crystal, symmetry, system, method, remark, result, lab value
Sb6SeTe8, C2/m, -, PBEsol+D3(BJ), doubtful: it includes the strain energy of another functional's geometry, formation energy -0.11 eV per atom, -
Ge2SeTe, Cm, "(010) surface, 8.1 Å film", GGA-PBEsol, -, EA 4.15 eV, -
Cd4Zn2Se5Te, P3m1, "Sb substituting for Se (site 2 of 5), 1 in 15", r2SCAN meta-GGA, doubtful, net spin magnetic moment per cell 0.373 μ_B; largest local magnetic moment (spin contribution) 0.070 μ_B, -
Au5Cu3Sn8, "P-3m1, no. 164", "neutral Sn antisite on the Au site (site 2 of 3), supercell of 48 atoms", r2SCAN meta-GGA, -, mean radial shift ⟨Δr⟩ of the defect's first neighbours (negative if inward) 0.104 Å; largest displacement of a host atom 0.136 Å, -
MgSb2F8, -, "neutral vacant Sb site in a sheet, supercell of 33 atoms", GGA-PBEsol, -, electron work function 7.48 eV, -
MgTa3Fe8, "P3m1, no. 156", "neutral vacant Ta site (next to 12 Fe, 3 Mg and 1 Ta), supercell of 36 atoms", PBEsol+DMFT, -, largest persistent d-electron local moment in the paramagnet 1.054 μ_B; largest instantaneous d-shell magnetic moment 2.072 μ_B, -
hexagonal Gd2O3, P-3m1, "Hf substituting for Gd, 1 in 12", B1WC, -, calculated largest E_g near the Fermi energy 4.602 eV; calculated energy separation between the highest filled and lowest empty states 0.000 eV, "undoped Gd2O3 (bixbyite, Ia-3): band gap = 5.3 eV"
Mg3MoO6, "R3, no. 146", "neutral vacant Mg site (site 3 of 3), 70-site supercell, all Δμ = 0 relative to the elemental phases", r2SCAN meta-GGA, -, defect formation enthalpy ΔH_f 8.72 eV, -
Pd7Cu4In, "P-1, no. 2", "neutral vacant Pd site (site 3 of 4), supercell of 24 atoms", r2SCAN+rVV10, "doubtful: the average over energy may be far from the value at the Fermi level itself, and can even change the other way", electronic DOS in a window of about ±0.4 eV centered on the Fermi energy 0.494 states/eV per atom, -
LiBa2RuO6, "Fm-3m, no. 225", "(110)-oriented surface, 11.3 Å slab", r2SCAN meta-GGA, -, average nearest-neighbor distance 2.059 Å; distance between the top and bottom atomic planes of the slab 10.97 Å; shortest interatomic distance d_min 1.770 Å, -
Sc2CuGe2, "C2/m, no. 12", "(010)-oriented surface, 6.0 Å slab", r2SCAN meta-GGA, -, electronic DOS in a window of about ±0.2 eV centered on the Fermi energy 0.631 states/eV per atom, -
Ag3Zn3Al, "P63/m, no. 176", "(0001)-oriented surface, 6.7 Å slab", r2SCAN meta-GGA, -, electron work function 4.60 eV, -
Mg2Sn2GeO8, "C2/m, no. 12", "neutral vacant O site (next to 1 Ge), supercell of 26 atoms", HSE06 hybrid DFT, -, mean radial shift ⟨Δr⟩ of the defect's first neighbours (negative if inward) -0.136 Å; largest displacement of a host atom 0.147 Å, -
TiTa6Nb2, P-3m1, "(11-20) surface, 9.2 Å film", mBEEF, doubtful: it includes the strain energy of another functional's geometry, surface formation energy 2.28 J/m2, -
In3Ga2AlN6, "P2, no. 3", "P dopant on a N site (next to 2 Ga and 2 In), site fraction 1/12", r2SCAN meta-GGA, -, substitution energy E_sub 1.50 eV, -
ordered Ta0.5Nb0.5Ni3, "Cmmm, no. 65", -, GGA-PBEsol, -, electronic DOS in a window of about ±0.4 eV centered on the Fermi energy 0.478 states/eV per atom; mixing enthalpy with respect to I4/mmm TaNi3 and I4/mmm NbNi3 0.061 meV per atom, -
Nb3W2Mo2, "R-3m, no. 166", "(10-11)-oriented surface, 11.5 Å slab", r2SCAN+SOC, doubtful: it includes the strain energy of another functional's geometry, surface formation energy 3.41 J/m2, -
AuCu7Sn8, "P2/m, no. 10", "As dopant on a Sn site (site 3 of 3), site fraction 1/16", r2SCAN+D3(BJ)+SOC, -, electronic DOS in a window of about ±0.4 eV centered on the Fermi energy 0.323 states/eV per atom, -
ordered In0.25Ga0.25Al0.5N, "Amm2, no. 38", "neutral vacant In site, 32-site supercell, all Δμ = 0 relative to the elemental phases", rSCAN, doubtful: it includes the strain energy of another functional's geometry, defect formation enthalpy ΔH_f 5.65 eV, -
SrTiO3, "P21/m, no. 11", "(010)-oriented surface, 3.8 Å slab", WC, -, calculated band gap E_g 3.81 eV, "bulk SrTiO3 (perovskite, Pm-3m): band gap = 3.27 eV"
fluorite-type CoSi2, -, "Ir dopant on a Si site, site fraction 1/32", GGA-PBEsol, -, electronic DOS in a window of about ±0.4 eV centered on the Fermi energy 0.365 states/eV per atom, -
ordered MgSn0.5Si0.5As2, "I-4, no. 82", "(100)-oriented surface, 15.0 Å slab", HSE06 hybrid DFT, -, average nearest-neighbor distance 2.464 Å; distance between the top and bottom atomic planes of the slab 14.98 Å; shortest interatomic distance d_min 2.338 Å, -
MnWN2, "P63/mmc, no. 194", "Mo dopant on a W site, site fraction 1/8", r2SCAN meta-GGA, -, electronic DOS in a window of about ±0.4 eV centered on the Fermi energy 0.201 states/eV per atom; spin polarization near E_F -6.19 %; net spin magnetic moment per cell 39.77 μ_B; largest local magnetic moment (spin contribution) 4.246 μ_B, -
NiBi4, "P4/nbm, no. 125", "(100)-oriented surface, 9.7 Å slab", HSE06 hybrid DFT, doubtful: it includes the strain energy of another functional's geometry, surface formation energy 0.34 J/m2, -
TaNbMo2C4, Cm, -, HSE06 hybrid DFT, doubtful: it includes the strain energy of another functional's geometry, mixing enthalpy with respect to Fmm2 Ta3NbC4 and Fmm2 NbMo3C4 2.579 meV per atom, -
SrCu2Si2, "I4/mmm, no. 139", "(100)-oriented surface, 8.3 Å slab", r2SCAN+D3(BJ)-ATM+SOC, -, electronic DOS in a window of about ±0.2 eV centered on the Fermi energy 0.364 states/eV per atom, -
CdSnP2 chalcopyrite, -, "Ni dopant on a Sn site, site fraction 1/8", HSE06 hybrid DFT, -, calculated largest E_g near the Fermi energy 0.498 eV; calculated energy separation between the highest filled and lowest empty states 0.000 eV, "undoped CdSnP2 (chalcopyrite, I-42d): band gap = 1.17 eV"
Ta5Ga3, -, "thin film exposing the (100) face, thickness ~10 Å, In replacing the outermost Ga atoms", DFT-LDA, -, electronic DOS in a window of about ±0.2 eV centered on the Fermi energy 0.788 states/eV per atom, -
KIrS2, R-3m, -, r2SCAN+D3(BJ), -, electron effective mass 0.41 m_e, -
Rb2MgClBr3, "Immm, no. 71", "(100)-oriented surface, 5.0 Å slab", HSE06 hybrid DFT, -, calculated smallest valence-to-conduction band gap at the same k-point 5.227 eV, -
Nb5SiAs2, "C2/c, no. 15", "neutral As antisite on the Si site, 32-site supercell, all Δμ = 0 relative to the elemental phases", r2SCAN meta-GGA, -, defect formation enthalpy ΔH_f 0.87 eV, -
Zr2PdAl2, "P4/mbm, no. 127", "(100)-oriented surface, 12.9 Å slab", SevenNet-l3i5 (machine-learned potential), -, surface formation energy 1.41 J/m2, -